Calculated properties

## threefold-coordinated Si atom (O_3≡Si•) near the interface of SiO2 on Si(001) (model 2), 2.6 Å into the amorphous SiO2 from interface 1, total charge +1, reaction: Si-H → bare Si + H on a nearby anion
HSE06 + transition-state theory with a kT/h prefactor results
remark: one path at one site in one model; the products have a lower arrangement; this method missed its lab check
log10 of the zero-point-corrected reverse rate per second (at 125 °C): 5.9
log10 of the zero-point-corrected reverse rate per second (at 400 °C): 9.0

## a Si dangling bond (backed by one Ge, one O and one Si) near the interface of SiO2 on Si0.5Ge0.5(001) strained to Si, 0.7 Å into the Si0.5Ge0.5 from interface 2, total charge 0, reaction: Si-H + HF → Si-F + H2
HISS + transition-state theory with a kT/h prefactor results
remark: one path at one site in one model; the products have a lower arrangement; not checked against measurements
log10 of the zero-point-corrected reverse rate per second (at 125 °C): -9.6
log10 of the zero-point-corrected reverse rate per second (at 400 °C): -0.2

## regular interfacial Si-N bond at polar 4H-SiC faces covered by nitrided SiO2, 0.3 Å into the amorphous SiO2 from interface 1, the Si face, (0001), of 4H-SiC against nitrided SiO2, total charge 0, reaction: Si-N + HF → Si-F + H-N
HSE06 + transition-state theory with a kT/h prefactor results
remark: one path at one site in one model; an end point may not be fully relaxed; more than one step, with one saddle converged; not checked against measurements
log10 of the zero-point-corrected reverse rate per second (at 125 °C): 2.2
log10 of the zero-point-corrected reverse rate per second (at 400 °C): 6.8

## undercoordinated Si atom with a dangling bond and bonds to one O and two Si near the dielectric-semiconductor interface in model 2 of the HfO2/SiO2/Si(001) stack, 0.5 Å into the Si from interface 1, the upper (001) face of Si against SiO2, total charge 0, reaction: Si• + HF → Si-F + H
RPBE + transition-state theory with a kT/h prefactor results
remark: one path at one site in one model; the released atom ends up bonded, not free; not checked against measurements
log10 of the zero-point-corrected reverse rate per second (at 125 °C): -20.2
log10 of the zero-point-corrected reverse rate per second (at 400 °C): -6.4

## a Si dangling bond (backed by three Si) near the interface of Al2O3 on Si(001), 0.9 Å into the Si from interface 1, the upper (001) face of Si against Al2O3, total charge 0, reaction: Si-H + NH3 → Si-NH2 + H2
HSE06 + transition-state theory with a kT/h prefactor results
remark: one path at one site in one model; an end point may not be fully relaxed; more than one step, with one saddle converged; not checked against measurements
log10 of the zero-point-corrected reverse rate per second (at 125 °C): -6.0
log10 of the zero-point-corrected reverse rate per second (at 400 °C): 2.0